{"compound": "dried non-crystalline SiO2 with strained, surface-exposed Si and free OH at an areal density of 1.4 nm⁻²", "system": "C atom (in C3H6O; bonded to 3 H and C; 0.2 Å above the adsorbate-free surface's top heavy atom) of reacted acetone (inserted into a surface Si-O bond), surface coverage 0.69 nm⁻²", "method": "r2SCAN on r2SCAN+rVV10 geometries", "remark": "one small patch, and a learned potential made the glass; the surface is metastable, as it has a lower form; other products may be lower", "C Bader charge (ground state) [e]": -0.03, "atoms-in-molecules (AIM) charge on C with the core vacancy present and its charge counted [e]": -1.13, "Bader electrons gained by the adsorbate upon core-hole creation (overestimates the charge transfer)": 0.16}
{"compound": "neutral Ti atom interacting with a neutral Sn atom in vacuum", "system": "lowest-energy state found, with respect to the isolated atoms", "method": "scalar-relativistic LDA", "remark": "not checked against measurements", "two-body interaction energy at 2 Å separation [eV]": -0.508, "two-body interaction energy at 2.2 Å separation [eV]": -2.148, "two-body interaction energy at 2.4 Å separation [eV]": -2.766}